Within DFT (r2SCAN), the (100) surface of Co2AgCu (space group I4/mmm) (7.1 Å film) is found to have a net magnetic moment of 0.97 μB per atom.

A thin (001)-oriented layer of Pd4 Pt1 Rh1 (slab thickness of about 13 Å, indexed in the ordered cell, Pd atoms nearest the surface replaced with Cu) was studied in HSE12s, where its net magnetic moment equals 0.60 μB per atom.

Mn1 Si1 Sr1 (100) (space group P4/nmm) (3.9 Å slab) was studied in DFT (LDA), where its net magnetic moment equals 0.80 μB per atom.

Al1 Co1 Ge1 (100) (space group P4/nmm) (7.8 Å slab) was studied in DFT-PBEsol, where its net magnetic moment equals 0.00 μB per atom.

Within hybrid DFT (HSE06), Al1 Fe1 Hf1 Rh1 (110) (space group F-43m) (8.6 Å slab) is found to have a net magnetic moment of 0.27 μB per atom.

A thin (100)-oriented layer of Rh3 Sn4 (roughly 12 Å in thickness, outermost Rh sites occupied by Co) was studied in DFT (r2SCAN), where its net magnetic moment equals 0.31 μB per atom.

Within DFT-PBEsol, Ca1 Mn1 Ni1 P2 (100) (space group I-4m2) (3.8 Å slab) is found to have a net magnetic moment of 0.60 μB per atom.

Co2 Cu6 Ni3 Pt5 (space group P1) was studied in DFT (r2SCAN), where its net magnetic moment equals 0.45 μB per atom.

AgCuF3 (space group Pnma) was studied in DFT-PBEsol (remark: doubtful), where its net magnetic moment equals 0.20 μB per atom.

Within DFT (r2SCAN), the (10-10) surface of CsNiI3 (space group P63/mmc) (6.8 Å film) (remark: not the ground state) is found to have a net magnetic moment of 0.40 μB per atom.

Ag1 Al4 Co2 (11-20) (space group R3m) (7.0 Å slab) was studied in DFT-PBEsol, where its net magnetic moment equals 0.30 μB per atom.

Co1 Fe1 Ni3 Pt3 (space group C2/m) was studied in GAM, where its net magnetic moment equals 1.12 μB per atom.

A thin (110)-oriented layer of Te4 Ti3 (roughly 7 Å in thickness, outermost Te sites occupied by S) was studied in DFT-PBEsol, where its net magnetic moment equals 0.10 μB per atom.

Within DFT (LDA), Al1 Co3 Mn2 (010) (space group Cmmm) (11.9 Å slab) is found to have a net magnetic moment of 1.40 μB per atom.

Within AM05, Cu3 Nb1 O8 Ta1 (space group P1) (remark: not the ground state) is found to have a net magnetic moment of 0.13 μB per atom.

Within hybrid DFT (HSE06), inverse Heusler Fe2CoGe (110) (6.0 Å slab) is found to have a net magnetic moment of 1.90 μB per atom.

Ag1 Co1 Cu4 (space group P4mm) was studied in DFT (r2SCAN), where its net magnetic moment equals 0.30 μB per atom.

Au1 Fe1 Ga2 Rh4 (space group P4/mmm) was studied in DFT-PBEsol, where its net magnetic moment equals 0.52 μB per atom.

The (11-20) surface of CoAuIn (space group P3m1) (8.9 Å film) was studied in vdW-DF-cx, where its net magnetic moment equals 0.48 μB per atom.

Within hybrid DFT (HSE06), Fe13 Si2 (001) (space group C2/m) (14.0 Å slab) is found to have a net magnetic moment of 2.42 μB per atom.

Hf4 Mn1 Rh3 (110) (space group P4/mmm) (4.5 Å slab) was studied in hybrid DFT (HSE06), where its net magnetic moment equals 0.32 μB per atom.

Within DFT-PBEsol, Ag4MnCoAl2S8 (space group C2) is found to have a net magnetic moment of 0.40 μB per atom.

Fe1 O6 Ru1 Sr2 (space group Fm-3m) was studied in r2SCAN-L, where its net magnetic moment equals 0.73 μB per atom.

Within HISS, Mn1 O4 Sb1 (space group P2/c) is found to have a net magnetic moment of 0.67 μB per atom.

Within HISS, Bi2 F8 Fe1 (010) (space group C2/m) (11.0 Å slab) is found to have a net magnetic moment of 0.36 μB per atom.

Within HISS, Mn1 O6 Sr2 Te1 (100) (space group I4/m) (5.6 Å slab) (remark: not the ground state) is found to have a net magnetic moment of 0.30 μB per atom.

Al5 Fe4 Ga1 (space group P4/mmm) was studied in DFT (r2SCAN), where its net magnetic moment equals 0.27 μB per atom.

Fe1 Ni6 (10-11) (space group R-3) (8.2 Å slab) was studied in DFT-PBEsol, where its net magnetic moment equals 0.96 μB per atom.

Al5 Co4 Mn1 (110) (space group P4/mmm) (4.0 Å slab) was studied in DFT-PBEsol, where its net magnetic moment equals 0.42 μB per atom.

Fe1 Ni1 Pt2 (space group C2/m) was studied in r2SCAN+rVV10, where its net magnetic moment equals 1.29 μB per atom.

Within hybrid DFT (HSE06), Al2 Ce1 Ge2 (space group P-3m1) is found to have a net magnetic moment of 0.27 μB per atom.

Within DFT (r2SCAN), the (100) surface of KCeSe4 (space group P4/nbm) (6.3 Å film) is found to have a net magnetic moment of 0.17 μB per atom.